Simulation summary

At the r2SCAN+rVV10 level, the reaction Si-O + H2S → Si-SH + H-O of one molecule with one Si-O bond in Si₃₂P₄O₇₄ supercell representing PSG with Si/P = 8 (at one 1.61 Å bond picked as typical, with the attacked Si bonded to 4 O, and the leaving O to 2 Si at an angle of 158° to the bond) (remark: not checked against measurements; the glass is a bond-switching model) shows an energy of the molecule beside the bond before it reacts (relative to the free gas and the empty glass) of -0.23 eV. At the r2SCAN+rVV10 level, the band of the C-C stretch of CH bonded to two C and Ru (the lower in wavenumber of 2 such; one mode per cell) at the reacting site after the step Si-H* + RuCp2 → Si-Ru(C5H5)* + CpH on H–Si(100)(2×1) with one Si–H bond per dimer atom (1.2 nm² cell) (remark: the product may have lower forms) shows a mean length of the stretching bonds of 1.430 Å and a Cartesian force constant between the bond's two atoms (along the bond) of 27.6 eV/Å². At the PBEsol level, polar o-HfO₂ with 6.25% of the cations replaced by Er and 1.56% of the O sites left vacant as compensation ((001) film at +2% biaxial strain, one quasi-random Hf30Er2O63 cell, uniform polarization reversal through the tetragonal structure) (remark: not checked against measurements; the tetragonal structure is no minimum here, so the path may pass by others) shows an energy of the reversed state relative to the start, with the dopants left in place of 12.7 meV per formula unit and a spontaneous polarization (half the charge switched along c) of 43.2 μC/cm². At the PBEsol on HSE06 geometries level, the C_O–Nb_Zr pair in monoclinic zirconium dioxide (charge 0, spin 1/2, on the O site with 4 Zr at a mean 2.21 Å, about C1 symmetry, nucleus: O with 3 Zr at 2.15 to 2.27 Å and 1 Nb at 2.23 Å, 2.54 Å from the atom with the most spin) (remark: this charge is never the stable one) shows an isotropic ¹⁷O hyperfine coupling a of -19.0 MHz, an axial ¹⁷O hyperfine coupling b (A∥ = a + 2b) of -10.9 MHz, a quadrupole coupling eQVzz/h of ¹⁷O of -1.80 MHz and a net spin on the atom (in its Voronoi cell) of 0.070 electrons. According to harmonic transition-state theory on r2SCAN+rVV10//rev-vdW-DF2, the reaction TiO(CH3CH(CH3)O)2* → Ti(CH3CH(CH3)O)2* + O* on N/Ti-terminated TiN(100) (remark: the same calculation in rev-vdW-DF2 missed its lab check on barriers) has a log10 of the forward rate constant in s⁻¹ (200 °C) of -15.7, a log10 of the forward rate constant in s⁻¹ (300 °C) of -10.6, a log10 of the forward rate constant in s⁻¹ (400 °C) of -7.0 and a log10 of the backward rate constant in s⁻¹ (300 °C, per site at unit coverages) of 4.7. According to optB88-vdW on rev-vdW-DF2 geometries, an ordered monolayer of the thiol C11H22S (R-SH → RS* + ½ H2, R = undec-10-enyl) on bare Al(111) surface (3.63 molecules per nm², 1 per cell) (remark: not checked against measurements; noisy by about 0.05 eV) has a work function of the uncoated surface of 4.23 eV. According to r2SCAN+rVV10, the reaction I(g) → I(surface) on clean Rh(111) surface after uptake of 4.0 I atoms/nm² (0.75 nm² cell) (remark: this method missed its lab check; r2SCAN+rVV10's magnetism here may be an artefact) has a mean reaction energy (from zero up to this coverage) of -3.53 eV. According to PBEsol on rescaled r2SCAN geometries, P trapped at a vacancy of Si in TiSi2 (Cmcm) (the lowest of the inequivalent Si sites) (remark: not checked against measurements; the lowest interstitial has a host atom off its site, which may take a high barrier to reach; in the undisturbed crystal it would dissolve less, bind to vacancies more strongly and perhaps move faster) has a log10 of the vacancies per host atom needed to trap half of the P (100 °C) of -74.9, a log10 of the vacancies per host atom needed to trap half of the P (400 °C) of -41.5 and a log10 of the vacancies per host atom needed to trap half of the P (800 °C) of -25.9.